r2SCAN predicts that Y₃IrZn₃ in No. 12 has an average Bader volume of Y of 17.4 Å3, an average Bader volume of Ir of 28.0 Å3 and an average Bader volume of Zn of 24.1 Å3.
r2SCAN gives YCo in No. 62 an average Bader volume of Y of 17.8 Å3 and an average Bader volume of Co of 24.2 Å3.
r2SCAN gives Zr₂SnN in No. 166 an average Bader volume of Zr of 14.6 Å3, an average Bader volume of Sn of 27.9 Å3 and an average Bader volume of N of 12.7 Å3.
r2SCAN+rVV10 gives Cs₄V₂Se₇ in No. 12 an average Bader volume of Cs of 40.1 Å3, an average Bader volume of V of 10.9 Å3 and an average Bader volume of Se of 41.8 Å3.
r2SCAN+rVV10 gives SnTeI₆ in No. 12 an average Bader volume of Sn of 21.0 Å3, an average Bader volume of Te of 26.8 Å3 and an average Bader volume of I of 45.5 Å3.
r2SCAN predicts that Na₃WO₄Cl in No. 129 has an average Bader volume of Na of 8.6 Å3, an average Bader volume of W of 11.9 Å3, an average Bader volume of O of 19.2 Å3 and an average Bader volume of Cl of 33.2 Å3.
r2SCAN predicts that ScIrPtAl in No. 216 has an average Bader volume of Sc of 9.0 Å3, an average Bader volume of Ir of 24.0 Å3, an average Bader volume of Pt of 23.0 Å3 and an average Bader volume of Al of 5.9 Å3.
r2SCAN+rVV10 gives Na3PTe4 in I-43m an average Bader volume of Na of 10.7 Å3, an average Bader volume of P of 19.7 Å3 and an average Bader volume of Te of 46.6 Å3.
r2SCAN predicts that NaYbSe₂ in No. 166 has an average Bader volume of Na of 9.6 Å3, an average Bader volume of Yb of 15.3 Å3 and an average Bader volume of Se of 37.7 Å3.
r2SCAN gives K₃MnCrO₈ in No. 160 an average Bader volume of K of 18.6 Å3, an average Bader volume of Mn of 7.0 Å3, an average Bader volume of Cr of 7.1 Å3 and an average Bader volume of O of 16.6 Å3.
r2SCAN+rVV10 gives C₁₇H₁₆O₃ in No. 2 an average Bader volume of C of 10.2 Å3, an average Bader volume of H of 6.3 Å3 and an average Bader volume of O of 15.0 Å3.
r2SCAN predicts that ZrGeF₆ in No. 225 has an average Bader volume of Zr of 9.9 Å3, an average Bader volume of Ge of 14.5 Å3 and an average Bader volume of F of 17.3 Å3.
r2SCAN predicts that Au₄Sn in No. 12 has an average Bader volume of Au of 19.1 Å3 and an average Bader volume of Sn of 17.1 Å3.
r2SCAN gives Pb3(IO3)2Cl4 in C2/c an average Bader volume of Pb of 21.7 Å3, an average Bader volume of I of 17.7 Å3, an average Bader volume of Cl of 29.0 Å3 and an average Bader volume of O of 14.9 Å3.
r2SCAN+rVV10 gives CsSnSbS3 in P21/m an average Bader volume of Cs of 35.2 Å3, an average Bader volume of Sn of 25.0 Å3, an average Bader volume of Sb of 23.6 Å3 and an average Bader volume of S of 29.9 Å3.
r2SCAN+rVV10 gives B1 cerium monotelluride an average Bader volume of Ce of 23.8 Å3 and an average Bader volume of Te of 41.9 Å3.
r2SCAN+U gives NiPdO3 in C2/c an average Bader volume of Ni of 10.6 Å3, an average Bader volume of Pd of 11.0 Å3 and an average Bader volume of O of 11.6 Å3.
r2SCAN predicts that Li₂YTl in No. 225 has an average Bader volume of Li of 3.7 Å3, an average Bader volume of Y of 20.8 Å3 and an average Bader volume of Tl of 51.0 Å3.
r2SCAN+rVV10 predicts that C12H14HgN6S2 in P-1 has an average Bader volume of Hg of 23.3 Å3, an average Bader volume of C of 9.2 Å3, an average Bader volume of N of 16.6 Å3, an average Bader volume of H of 6.0 Å3 and an average Bader volume of S of 26.6 Å3.
r2SCAN+U predicts that La₂ZnMnO₆ in No. 12 has an average Bader volume of La of 17.4 Å3, an average Bader volume of Zn of 7.9 Å3, an average Bader volume of Mn of 6.5 Å3 and an average Bader volume of O of 11.5 Å3.
r2SCAN+U+rVV10 predicts that TlMn₂Cl₅ in No. 63 has an average Bader volume of Tl of 28.9 Å3, an average Bader volume of Mn of 11.6 Å3 and an average Bader volume of Cl of 28.1 Å3.
r2SCAN predicts that dititanium carbide (Ti₂C) in No. 60 has an average Bader volume of Ti of 12.0 Å3 and an average Bader volume of C of 15.0 Å3.
r2SCAN predicts that Y₄Ni₃RuSi₄ in No. 115 has an average Bader volume of Y of 16.8 Å3, an average Bader volume of Ni of 13.7 Å3, an average Bader volume of Ru of 19.1 Å3 and an average Bader volume of Si of 21.9 Å3.
r2SCAN gives Ba₇Nb₄MoO₂₀ in No. 156 an average Bader volume of Ba of 22.7 Å3, an average Bader volume of Nb of 9.7 Å3, an average Bader volume of Mo of 10.7 Å3 and an average Bader volume of O of 14.4 Å3.
r2SCAN+rVV10 gives Sr₄Se₃S in No. 13 an average Bader volume of Sr of 19.3 Å3, an average Bader volume of Se of 40.7 Å3 and an average Bader volume of S of 37.2 Å3.
r2SCAN predicts that BaGe(IO₃)₆ in No. 146 has an average Bader volume of Ba of 25.1 Å3, an average Bader volume of Ge of 6.1 Å3, an average Bader volume of I of 15.8 Å3 and an average Bader volume of O of 15.0 Å3.
r2SCAN predicts that Ca₃In₃Ga₈ in No. 71 has an average Bader volume of Ca of 14.9 Å3, an average Bader volume of In of 26.3 Å3 and an average Bader volume of Ga of 22.4 Å3.
r2SCAN predicts that ZnGaAl₁₄ in No. 38 has an average Bader volume of Zn of 17.0 Å3, an average Bader volume of Ga of 19.7 Å3 and an average Bader volume of Al of 15.6 Å3.
r2SCAN+rVV10 predicts that barium ditelluride (BaTe₂) in No. 15 has an average Bader volume of Ba of 29.2 Å3 and an average Bader volume of Te of 46.0 Å3.
r2SCAN predicts that Y₂Au₄In₃ in No. 164 has an average Bader volume of Y of 15.0 Å3, an average Bader volume of Au of 25.4 Å3 and an average Bader volume of In of 21.1 Å3.
r2SCAN+rVV10 gives C₁₆H₁₂FeN₈ in No. 15 an average Bader volume of Fe of 7.8 Å3, an average Bader volume of C of 9.9 Å3, an average Bader volume of N of 15.8 Å3 and an average Bader volume of H of 6.3 Å3.
r2SCAN+rVV10 predicts that KYCuS₃ in No. 11 has an average Bader volume of K of 20.5 Å3, an average Bader volume of Y of 14.2 Å3, an average Bader volume of Cu of 12.6 Å3 and an average Bader volume of S of 31.3 Å3.